Compound  Space group  Functional  Remark  Energy of mixing from WSe3 and MoSe3 in the P4/ncc structure [meV/atom]
ordered Mo0.5W0.5Se3  P4cc, #103  PBE+D3(BJ)  doubtful: the cell and its end members may not have kept one structure  -0.667